Calculated properties

At the r²SCAN level, HfWCSi [R3m] (at 20 GPa) shows a Fermi velocity averaged over the Fermi surface of 3.705 10⁵ m/s. According to LDA, AgZnIn2 [R-3m, no. 166] (+1.2% biaxial strain parallel to (0001)) (remark: doubtful) has a Fermi velocity averaged over the Fermi surface of 9.607 10⁵ m/s. At the HSE06 level, CuInSb [I4mm] (on the lattice of AgInSb) (remark: doubtful) shows a Fermi velocity averaged over the Fermi surface of 10.58 10⁵ m/s. At the HSE06 level, CaPt2Al [P4/mmm] (remark: doubtful) shows a Fermi velocity averaged over the Fermi surface of 5.865 10⁵ m/s. At the rMGGAC level, ordered Mg0.5Cd0.5Ag [P4/mmm, no. 123] (remark: doubtful) shows a Fermi velocity averaged over the Fermi surface of 12.54 10⁵ m/s. At the optB88-vdW level, Ti [P6/mmm] (+1% uniaxial strain along [0001]) shows a Fermi velocity averaged over the Fermi surface of 2.250 10⁵ m/s. At the HSE06 level, Pd2CuIn [P4/mmm, no. 123] ((110)-plane biaxial strain: +2%, cell clamped out of plane) (remark: doubtful) shows a Fermi velocity averaged over the Fermi surface of 6.802 10⁵ m/s. At the PBEsol level, CsCl-type yttrium antimonide (remark: doubtful) shows a Fermi velocity averaged over the Fermi surface of 3.465 10⁵ m/s. According to r²SCAN, TiOsFeAl [F-43m, no. 216] (+3.6% biaxial strain parallel to (001)) (remark: doubtful) has a Fermi velocity averaged over the Fermi surface of 2.655 10⁵ m/s, an electron spin polarization in an energy window around EF of -51.43 %, a mL (most magnetic element) of 0.086 μB and a strain-induced change in total energy of 26.87 meV per atom. According to HSEsol, Au3Sn [Fm-3m, no. 225] (remark: doubtful) has a Fermi velocity averaged over the Fermi surface of 11.87 10⁵ m/s. At the WC level, BaSn2 [P6/mmm, no. 191] (remark: doubtful) shows a Fermi velocity averaged over the Fermi surface of 5.833 10⁵ m/s. According to WC, Hf2GaC [R3m, no. 160] (under 2 GPa pressure) has a Fermi velocity averaged over the Fermi surface of 5.828 10⁵ m/s. At the PBEsol level, MgAu2Ga [Fm-3m, no. 225] (with the lattice vectors of MgAu2Al) (remark: doubtful) shows a Fermi velocity averaged over the Fermi surface of 11.41 10⁵ m/s. According to SCAN, CuAg3 [Pm-3m] has a Fermi velocity averaged over the Fermi surface of 10.36 10⁵ m/s. According to r²SCAN, NaCl-type cerium mononitride (+1% biaxial strain parallel to (111)) has a Fermi velocity averaged over the Fermi surface of 2.233 10⁵ m/s, a strain-induced change in total energy of 2.426 meV per atom and an average in-plane normal stress (+ tensile, − compressive) of 2.772 GPa. According to r2SCAN+SOC, WMo [Fd-3m] (remark: doubtful) has a Fermi velocity averaged over the Fermi surface of 4.943 10⁵ m/s. At the LDA level, VMnAl2 [P4/mmm, no. 123] (remark: doubtful) shows a Fermi velocity averaged over the Fermi surface of 3.086 10⁵ m/s. At the WC level, sulphur [Pm-3m, no. 221] (remark: doubtful) shows a Fermi velocity averaged over the Fermi surface of 15.25 10⁵ m/s. At the rSCAN level, NbPt [R-3m, no. 166] (remark: doubtful) shows a Fermi velocity averaged over the Fermi surface of 6.017 10⁵ m/s. According to r²SCAN, Ag2NiSn [P3m1, no. 156] (remark: doubtful) has a Fermi velocity averaged over the Fermi surface of 5.947 10⁵ m/s. At the MS-B86bl level, CdSe [Fm-3m] (+5.4% shear strain between [110] and [001]) shows a Fermi velocity averaged over the Fermi surface of 3.638 10⁵ m/s, a strain-induced change in total energy of 5.816 meV per atom and a shear stress component of 1.483 GPa. According to BLYP, cubic tungsten carbide (remark: doubtful) has a Fermi velocity averaged over the Fermi surface of 6.705 10⁵ m/s. At the SCAN level, GaMnRh2 [P4/mmm, no. 123] (remark: doubtful) shows a Fermi velocity averaged over the Fermi surface of 3.395 10⁵ m/s. At the r2SCAN+D3(BJ)-ATM level, YbPd2Pt [P4/mmm, no. 123] shows a Fermi velocity averaged over the Fermi surface of 0.717 10⁵ m/s.